Computed values

Within PBE+D3, ZnSnO$_{3}$ [#62] is found to have a mean atomic volume of 11.5 Å3/atom.
Re$_2$S$_3$Te [P3m1, #156] was studied in PBE+D3(BJ), where its ρ equals 8.854 g/cm^3, its mean distance to the closest neighbouring atom equals 2.445 Å, its unit-cell edge length a equals 3.227 Å, its unit-cell parameter c equals 12.40 Å and its ⟨d$_{NN}$⟩ (Re site, 6-fold coordination) equals 2.483 Å.